Calculated properties

| crystal | space group | system | method | remark | result |
|---|---|---|---|---|---|
| Pb2ZrTiO6 | R3m | Re on Zr's site, with the pure elements as reservoirs | DFT-HSE06 | a hybrid suits this metal reservoir poorly; not checked against measurements | formation energy with Fermi level at valence band top (charge -1) 10.00 eV; formation energy with Fermi level at valence band top (charge -2) 13.44 eV |
| BiSbTe<sub>3</sub> | No. 10 | point defect Cu<sub>Sb</sub>, ordered alloy, at the chemical-potential limit that minimizes the defect formation energy, μ_Cu = -0.14 eV and μ_Sb = -0.33 eV referenced to the elements | r²SCAN+rVV10 with HSE06 band edges + a hydrogenic model with r²SCAN's band mass | an unsure finite-size correction; not checked against measurements | formation energy with Fermi level at valence band top (charge -1) 0.85 eV |
| ordered Ga<sub>0.125</sub>Al<sub>0.875</sub>N | No. 8 | point defect Pd<sub>Ga</sub>, ordered alloy, at the chemical-potential limit that minimizes the defect formation energy, μ_Pd = -1.05 eV and μ_Ga = -0.27 eV referenced to the elements | r²SCAN with HSE06 band edges | an unsure finite-size correction; not checked against measurements | formation energy with Fermi level at valence band top (charge -3) 17.08 eV |
| MgZn7Se8 | F-43m | interstitial Ag, an ordered alloy, in the growth that favours it most, with chemical potentials relative to the elements of 0 eV for Ag | r²SCAN with HSE06 band edges + a hydrogenic model with r²SCAN's band mass | a lower state may be missing; not checked against measurements | formation energy with Fermi level at valence band top (charge 0) 2.71 eV |
| 2H-MoSe<sub>2</sub> | No. 194 | point defect Li<sub>i</sub>, growth conditions chosen to minimise the dopant's formation energy, Li chemical potential -1.62 eV referenced to the element | r²SCAN+rVV10 with HSE06 band edges | a lower state may be missing; not checked against measurements | formation energy with Fermi level at valence band top (charge +1) 0.02 eV; formation energy with Fermi level in mid gap 0.72 eV |
| ordered GeSe<sub>0.25</sub>S<sub>0.75</sub> | No. 2 | point defect B<sub>i</sub>, chemically ordered alloy, growth conditions giving the lowest formation energy, Δμ(B) = -0.38 eV with respect to elemental B | r²SCAN+rVV10 with HSE06 band edges | a lower state may be missing; not checked against measurements | formation energy with Fermi level at valence band top (charge +3) 0.85 eV; formation energy with Fermi level at valence band top (charge +2) 1.19 eV; formation energy with Fermi level at valence band top (charge +1) 1.55 eV; formation energy with Fermi level at valence band top (charge 0) 2.63 eV; formation energy with Fermi level at valence band top (charge -2) 4.43 eV; formation energy with Fermi level at valence band top (charge -3) 5.55 eV |
| PbZrO<sub>3</sub> | No. 55 | point defect Cd<sub>Zr</sub>, under the most favourable growth conditions for the dopant, Δμ_Cd = -1.42 eV and Δμ_Zr = -9.04 eV relative to the elemental phases | r²SCAN with HSE06 band edges | not checked against measurements | formation energy with Fermi level at valence band top (charge -2) 3.55 eV; formation energy with Fermi level in mid gap -0.31 eV |
| rock-salt PbSe | - | point defect Sn<sub>Pb</sub>, under the most favourable growth conditions for the dopant, Δμ_Sn = -0.58 eV and Δμ_Pb = -0.96 eV relative to the elemental phases | r²SCAN+rVV10 with HSE06 band edges | the defect may not keep this charge in a larger cell; not checked against measurements | formation energy with Fermi level at valence band top (charge +2) 0.55 eV; formation energy with Fermi level at valence band top (charge +1) 0.39 eV |
| dysprosia | No. 206 | palladium on the dysprosium site, Wyckoff site 8a, coordination number 6 with O ligands, mean distance 2.28 Å, each chemical potential equal to the energy per atom of the pure element | DFT-HSE06 | a hybrid suits this metal reservoir poorly; the guest's 4f shell is frozen; not checked against measurements | formation energy with Fermi level at valence band top (charge -2) 15.48 eV; formation energy with Fermi level at valence band top (charge -3) 19.79 eV |
| rhombohedral BaTiO<sub>3</sub> | No. 160 | point defect Mo<sub>Ti</sub>, under the most favourable growth conditions for the dopant, Δμ_Mo = 0 eV and Δμ_Ti = -3.87 eV relative to the elemental phases | r²SCAN with HSE06 band edges | a lower state may be missing; the defect may not keep this charge in a larger cell; not checked against measurements | formation energy with Fermi level at valence band top (charge -2) 7.98 eV |
| cristobalite-like GeSe<sub>2</sub> | No. 122 | point defect P<sub>i</sub>, atoms exchanged with reservoirs of the pure elements | DFT-HSE06 | a lower state may be missing; not checked against measurements | formation energy with Fermi level at valence band top (charge +3) 0.78 eV |
| zinc-blende CdTe | No. 216 | point defect Ru<sub>Cd</sub>, under the most favourable growth conditions for the dopant, Δμ_Ru = 0 eV and Δμ_Cd = -0.41 eV relative to the elemental phases | r²SCAN+rVV10 with HSE06 band edges | not checked against measurements | formation energy with Fermi level at valence band top (charge +2) 1.67 eV; formation energy with Fermi level at valence band top (charge +1) 1.99 eV; formation energy with Fermi level at valence band top (charge 0) 2.70 eV; formation energy with Fermi level at valence band top (charge -1) 3.79 eV; formation energy with Fermi level at valence band top (charge -2) 6.17 eV; formation energy with Fermi level in mid gap 2.70 eV |
| ordered Ga<sub>0.25</sub>Al<sub>0.75</sub>P | No. 215 | point defect Be<sub>Al</sub>, ordered alloy, at the chemical-potential limit that minimizes the defect formation energy, μ_Be = -0.23 eV and μ_Al = -1.01 eV referenced to the elements | r²SCAN with HSE06 band edges + a hydrogenic model with r²SCAN's band mass | not checked against measurements | formation energy with Fermi level at valence band top (charge 0) 1.34 eV |
| zircon (ZrSiO<sub>4</sub>) | - | point defect Al<sub>Si</sub>, atoms exchanged with reservoirs of the pure elements | DFT-HSE06 | not checked against measurements | formation energy with Fermi level at valence band top (charge +1) 3.08 eV |
| ZnTe | No. 216 | point defect K<sub>i</sub>, growth conditions chosen to minimise the dopant's formation energy, K chemical potential -1.5 eV referenced to the element | r²SCAN+rVV10 with HSE06 band edges | a lower state may be missing; not checked against measurements | formation energy with Fermi level at valence band top (charge +1) 1.12 eV; formation energy with Fermi level in mid gap 2.29 eV |
| 2H-MoTe<sub>2</sub> | - | point defect La<sub>Mo</sub>, under the most favourable growth conditions for the dopant, Δμ_La = -4.19 eV and Δμ_Mo = -0.2 eV relative to the elemental phases | r²SCAN+rVV10 with HSE06 band edges | the defect may not keep this charge in a larger cell; not checked against measurements | formation energy with Fermi level at valence band top (charge +1) 4.20 eV |